Computed values

We ran r2SCAN-L on a (110) film of WCu4Al3 (about 8 Å thick, with Pt for the outermost Al) and found that its computed energy gap is 0.00 eV.
When the (100) surface of Hf6MoAl (space group I4/mmm) (9.0 Å film) is calculated with HSEsol, the computed energy gap is 0.00 eV.
When a (110)-oriented surface of CoRhRu (space group No. 107) (t_film = 9.3 Å) is calculated with PBEsol+DMFT, the computed energy gap is 0.00 eV.
We ran r2SCAN on the (010) surface of CsH2I (space group Pmmn) (11.1 Å film) and found that its computed energy gap is 4.55 eV.
When a (10-10)-oriented surface of Ga2Co2Ge (space group No. 164) (t_film = 13.7 Å) is calculated with HISS+SOC, the computed energy gap is 0.00 eV.
When a (001)-oriented surface of MoNb10 (space group No. 12) (t_film = 12.3 Å) is calculated with HSE06, the computed energy gap is 0.00 eV.
When a (11-20)-oriented surface of Ti3VC3N (space group No. 160) (t_film = 6.0 Å) is calculated with HISS, the computed energy gap is 0.00 eV.
When a (110)-oriented surface of Nb3Ti2N5 (space group No. 139) (t_film = 8.6 Å) is calculated with HSEsol, the computed energy gap is 0.00 eV.
We ran AM05 on a (010)-oriented surface of SnGaAu3 (space group No. 11) (t_film = 8.4 Å) and found that its computed energy gap is 0.00 eV.
We ran HSE06 on a (100)-oriented surface of InCd2NaS4 (space group No. 121) (t_film = 12.1 Å) and found that its computed energy gap is 2.28 eV.
When Ga2TeS4 (space group C2/m) is calculated with rev-vdW-DF2, the computed energy gap is 1.19 eV.
We ran r2SCAN on MoZr2O6 (space group No. 12) and found that its computed energy gap is 0.00 eV.